Task: estimate the transition-state theory on r2SCAN+rVV10 (no better than guessing on published processes) result for the initial uptake of tricarbonyl(trimethylenemethane)ruthenium after the inhibitor iodoethane (100 Pa; a layer with a one-molecule gap in each cell wherever it stays) on bare Ru(0001) versus amorphous SiO2 with 4.1 OH per nm² (precursor at 10 Pa) (remark: this method missed its lab check on sticking probabilities; first steps on ideal surfaces, not a film's selectivity; one patch of a glass that a learned potential made; the limits are for a further step that takes 1 s or no time; the reference surface relaxed to a lower form; the slab has a lower form; this approach missed its lab check on selectivity; uptake on Ru(0001) may be too high).
Answer: lower limit of log10 of the uptake rate on Ru(0001) over that on SiO2 (250 °C) 7.3, lower limit of log10 of the uptake rate on Ru(0001) over that on SiO2 (350 °C) 7.0, upper limit of log10 of the uptake rate on Ru(0001) over that on SiO2 (250 °C) 8.8 and upper limit of log10 of the uptake rate on Ru(0001) over that on SiO2 (350 °C) 10.3

Q: What does ωB97M-V//ωB97X-D3(BJ) give for gaseous ZrCl2(NEtMe) (name: dichloro(ethylmethylamido)zirconium)?
A: The change in the cation's energy on relaxing from the neutral's geometry (the cation is rearranged) is -0.31 eV and the change in the anion's energy on relaxing from the neutral's geometry is -0.08 eV.

Q: What does PBE0-D3(BJ) give for the gas-phase reaction SiH2(NEt2)2 + H2O → SiH2(NEt2)(OH) + HNEt2 (remark: not checked against measurements; the barrier from the reactants' complex may be much higher)?
A: The activation enthalpy at 298 K (one step, from separated reactants) is 55.1 kJ/mol and the activation entropy at 298 K and 1 bar (one step, from separated reactants) is -176 J/(mol K).

Task: estimate the PBE0-D3(BJ)//ωB97X-D3(BJ) result for the gas-phase dissociative ionization e⁻ + SnH3(iPr) → SnH2(iPr) + H⁺ + 2 e⁻ (remark: not checked against measurements).
Answer: thermochemical threshold energy at 0 K 16.72 eV

Q: What does r2SCAN give for polar orthorhombic ZrO2 (space group 29) with cation-site Lu at 6.25% and compensating O vacancies on 1.56% of the O sublattice (stress-free, one quasi-random Zr30Lu2O63 cell, uniform polarization reversal with the polar and spacer layers swapping roles) (remark: not checked against measurements)?
A: The switching barrier is 33.6 meV per formula unit, the energy of the reversed state relative to the start, with the dopants left in place is 13.4 meV per formula unit and the spontaneous polarization (half the charge switched along c) is 46.5 μC/cm².

Q: What does rev-vdW-DF2 give for an ordered monolayer of the alkyne C10H18 (R-C≡CH → RCC* + ½ H2, R = octyl) on bare Co(0001) surface (4.76 molecules per nm², 1 per cell) (remark: not checked against measurements)?
A: The reaction energy per molecule (from the uncoated surface and the gas, negative if favourable) is -2.66 eV, the reaction energy per area (from the uncoated surface and the gas, negative if favourable) is -12.7 eV/nm² and the work function of the uncoated surface is 5.22 eV.

Q: What does B2GP-PLYP-D3(BJ)//ωB97X-D3(BJ) give for the gas-phase dissociative ionization e⁻ + RhCp(N2) → RhCp + N2⁺ + 2 e⁻ (remark: not checked against measurements; a ground state's spin is unsure)?
A: The thermochemical threshold energy at 0 K is 16.48 eV.

Q: What does PBEsol give for B19′ ZrCu (r2SCAN structure, axes a < b < c) (remark: the lattice has imaginary phonons at 295 K in one or more functionals)?
A: The product ρλ of resistivity and mean free path (constant mean free path, from the conductivity's mean over directions) is 15.1 ×10⁻¹⁶ Ω m².

Task: estimate the transition-state theory on RPBE with PBEsol's prefactor result for a single Ru adatom on Ir(110) (remark: the same calculation in r2SCAN+rVV10 missed its lab check on barriers; functionals disagree on its spin; the prefactor is assumed, and may be tenfold off).
Answer: rate per path of exchange with a surface atom (25 °C) 4.3e-05 s⁻¹, rate per path of exchange with a surface atom (100 °C) 0.085 s⁻¹, rate per path of exchange with a surface atom (250 °C) 490 s⁻¹ and rate per path of exchange with a surface atom (400 °C) 60000 s⁻¹

Task: estimate the RPBE on rescaled r2SCAN geometries result for a freestanding 0.37-nm-thick (111)-oriented thin film of cubic TiN (Fm-3m) (3 atomic layers, both faces Ti-terminated).
Answer: density of states at the Fermi level 1.29 states/(eV atom)

Task: estimate the r2SCAN on r2SCAN+rVV10 geometries result for the reaction Si-CH3 + HCl → Si-Cl + CH4 of one molecule with one Si-CH3 bond in organosilica glass (SiCOH) with Si:CH3 = 3:1 (model composition Si30C10O55H30) (at one 1.83 Å bond picked as typical, with the attacked Si bonded to 3 O and 1 C, and the leaving C to 3 H and 1 Si at angles of 109°, 111° and 112° to the bond) (remark: the same calculation in r2SCAN+rVV10 missed its lab check on reaction energies; the glass is a bond-switching model).
Answer: reaction energy (from the free gas and the empty glass, with the by-product removed to the gas, negative if favourable) -1.02 eV

Task: estimate the DD-r2SCAN result for a native nitrogen interstitial (N_i) in wurtzite GaN (P63mc) (in its lowest form at each charge) (remark: not checked against measurements).
Answer: relaxation volume (charge -1, Fermi level at the valence band top) 12.3 Å³, relaxation volume (charge -1, Fermi level at the conduction band bottom) 6.2 Å³, slope of the formation energy with tensile biaxial strain in the (001) plane (charge -1, Fermi level at the valence band top) -278 meV/%, slope of the formation energy with tensile strain under uniaxial stress along [100] (charge -1, Fermi level at the valence band top, minimum over orientations) -132 meV/% and slope of the formation energy with tensile strain under uniaxial stress along [100] (charge -1, Fermi level at the valence band top, maximum over orientations) -16 meV/%

Task: estimate the RPBE//rev-vdW-DF2 result for NH* on Si-terminated IrSi(011) (axis setting b < a < c) (1.57 nm² cell) (remark: not checked against measurements).
Answer: mean formation energy per adsorbate (0.6 per nm², against NH3(g) and H2(g)) 0.93 eV

Task: estimate the HSE06 (partly with r2SCAN force constants) + T-matrix and Boltzmann transport result for a boron dopant on an aluminum site (B_Al) in cubic AlSb (F-43m) (neutral, 1e20 defects/cm³, 300 K, relaxation-time approximation) (remark: the same calculation in r2SCAN missed its lab check).
Answer: phonon frequency (below which 50% of the heat is carried) 1.3 THz and phonon mean free path (below which 50% of the heat is carried) 460 nm

Q: What does LAK on r2SCAN geometries give for the 96 O atoms in low-density amorphous structure of InGaZnO4 at 4.75 grams per cubic centimetre (defect-free, quenched sample 1) (remark: such values missed their lab check; a learned potential made the glass)?
A: The mean size of the quadrupole coupling C_Q of ¹⁷O (over all) is 3.96 MHz, the mean size of the quadrupole coupling C_Q of ¹⁷O (over the 71 bonded to 3 metals) is 4.41 MHz and the mean size of the quadrupole coupling C_Q of ¹⁷O (over the 25 bonded to 4 metals) is 2.67 MHz.

Task: estimate the HSE06 ΔSCF on r2SCAN+rVV10 geometries result for an O atom (in a molecule with no bond to the surface; bonded to H and O; accepting an H bond from O, donating an H bond to O; one of 2 alike) of intact adsorbed H2O2 on a-Al2O3 functionalized with OH at 7.2 groups/nm² (coverage 0.90 per nm²) (remark: one small patch, and a learned potential made the glass; the surface is metastable, as it has a lower form; less sure, as electrons probably drifted into a level that the hole pulls down).
Answer: core-level O 1s binding energy (from the vacuum level of the adsorbate-free surface, calibrated to one measured line) 538.65 eV and core-level O 1s binding-energy shift (relative to the substrate's own line) 2.66 eV

Task: estimate the r2SCAN result for an O atom (bonded to 3 In and 1 Ga; 2.94 Å from the defect) at interstitial H (charge +1; as a hydroxyl; nearest metals Ga at 2.3 Å, Ga at 2.5 Å, Ga at 2.5 Å, In at 2.6 Å and Zn at 3.0 Å) in a-InGaZnO (In:Ga:Zn = 2:2:1) (remark: such values missed their lab check; a learned potential made the glass).
Answer: quadrupole coupling C_Q of ¹⁷O 2.64 MHz and field-gradient asymmetry η 0.86

Q: What does ωB97M-V//r2SCAN+rVV10 give for MeSO3H adsorbed on Si(100)-(2×1), with one H on each dimer atom (coverage 0.85 per nm², intact) (remark: not checked against measurements)?
A: The adsorption energy (negative if bound) is -0.49 eV.

Task: estimate the LAK with a full core hole on r2SCAN geometries result for an O atom (neighbours Ga at 1.92 Å (which has 5 O), Zn at 1.92 Å (4 O), Zn at 1.95 Å (4 O), In at 2.41 Å (6 O)) in a-InGaZnO (In:Ga:Zn = 1:2:1) (defect-free, quenched sample 4, 1 eV broadening, energy scale calibrated to ZnO's measured peak) (remark: such values missed their lab check; a learned potential made the glass).
Answer: onset of the O K-edge absorption (where the cross-section reaches 0.25 Mb) 532.23 eV, centroid of the O K-edge absorption (over 528 to 548 eV) 539.11 eV, peak energy of the O K-edge absorption (1st of 4 peaks) 534.9 eV, peak energy of the O K-edge absorption (2nd of 4 peaks) 538.6 eV, peak energy of the O K-edge absorption (3rd of 4 peaks) 541.4 eV and peak energy of the O K-edge absorption (4th of 4 peaks) 544.5 eV

Q: What does PBE0-D3(BJ)/SMD//B3LYP-D4 with no outer waters give for the aqueous conversion of [Sr(SO4)(H2O)7] (dodecahedral, singlet, ligand bound by 1 sulfuryl O) to [Sr(SO4)(H2O)6] (pentagonal bipyramidal, singlet, ligand bound by 1 sulfuryl O) (balanced by liquid water; ligand, in any protonation state: sulfate) (remark: not checked against measurements)?
A: The standard Gibbs energy change at 25 °C is -2.4 kJ/mol.

Task: estimate the ωB97X-D3(BJ) result for gaseous Fe(CO)3(CNMe)⁻ (doublet, anion of: tricarbonyl(methyl isocyanide)iron).
Answer: shortest Fe-C distance (center to ligand) 1.780 Å, longest Fe-C distance (center to ligand) 1.794 Å, smallest C-Fe-C angle 99 degrees and largest C-Fe-C angle 122 degrees

Q: What does HSE06 (partly with r2SCAN force constants) + T-matrix and Boltzmann transport give for Sn on Ga's site in β-Ga2O3 (C2/m) (octahedral Ga site, charge +1, no free-carrier scattering, 1e20 defects/cm³, averaged over directions) (remark: the same calculation in r2SCAN missed its lab check on dopants that give free carriers; the defect's scattering is probably a little low)?
A: The lattice thermal conductivity at 300 K (with only the defect's force-constant change) is 15.8 W/(m K).

Q: What does r2SCAN-D4//ωB97X-D3(BJ) give for the gas-phase ion-pair formation e⁻ + InEt(hmds) → InEt⁺ + hmds⁻ + e⁻ (hmds: bis(trimethylsilyl)amido) (remark: not checked against measurements)?
A: The thermochemical threshold energy at 0 K is 6.46 eV.

Task: estimate the PBE0-D3(BJ)//ωB97X-D3(BJ) result for the gas-phase dissociative ionization e⁻ + ZnEt(NCO) → ZnEt + NCO⁺ + 2 e⁻ (remark: not checked against measurements).
Answer: thermochemical threshold energy at 0 K 16.19 eV